First-principles data

formula, space group, case, theory, lowest ω_opt(Γ) (< 0 if imaginary) [cm-1]
MgLiP (magnesium lithium phosphide), "Pnma, #62", -, MACE-MPA-0 (machine-learned potential), 107.4
BaSrZn2Ge2, P-6m2, -, DFT (PBE), 62.23
SrAl2Si2 (strontium aluminum silicide), "P-3m1, #164", -, r2SCAN meta-GGA, 113.0
CoF2, P42/mnm, +1.6% biaxial strain in the (001) plane, SevenNet-l3i5 (machine-learned potential), 69.89
Ba-Hf-Zn compound BaHfZn2, "P4/mmm, #123", -1% [110] uniaxial strain, DFT (PBEsol), 63.67
InGaPAs, "R3m, #160", +1.5% biaxial strain parallel to (0001), PET-MAD-S 1.6 (machine-learned potential), 60.71
B20 CoSi, "P213, #198", +2.4% biaxial strain parallel to (001), GFN1-xTB (tight binding), 151.7
SiGe7, "Pmm2, #25", +2.25% [100]/[010] shear strain, r2SCAN meta-GGA, 80.56